Calculated properties

We ran r²SCAN on neutral antisite W on the Mo sublattice (W_Mo) in ordered W0.8Mo0.2 (I4/m) (supercell size: 25 atoms) and found that its density of states within about 0.4 eV of the Fermi energy is 0.469 states/eV per atom. We ran HSE06 on a substitutional Cu impurity at the In site (Cu_In) (6-fold site) in In3Se4 (R-3m) (substitution level 1/12) (remark: doubtful) and found that its density of states within about 0.4 eV of the Fermi energy is 0.109 states/eV per atom. When the (100) surface of HfTi2Si2 (P4/mbm) (6.9 Å film) is calculated with HSE12s, the theoretical electronic band gap is 0.00 eV. We ran LDA on a (110) surface slab of Ga4Ca3Si2 (around 8 Å in thickness, indices relative to the ordered structure's axes, outermost Ca exchanged for Sr) and found that its work function is 3.80 eV. We ran r²SCAN on a (010) film of CrIrNi (about 8 Å thick (on the ordered crystal's own axes)) and found that its density of states within about 0.2 eV of the Fermi energy is 0.946 states/eV per atom. We ran r²SCAN+SOC on a substitutional Nb impurity at the Al site (Nb_Al) (site 1 of 2) in D022 tantalum trialuminide (substitution level 1/27) (remark: doubtful: it includes the strain energy of another functional's geometry) and found that its ΔE_sub is 1.03 eV. When Cu3Pd8(001) (C2/m) (9.4-Å-thick slab) is calculated with PBEsol, the density of states within about 0.2 eV of the Fermi energy is 1.436 states/eV per atom. We ran HSE06 on Ga4AlN3As2 (P1) and found that its theoretical electronic band gap is 1.78 eV.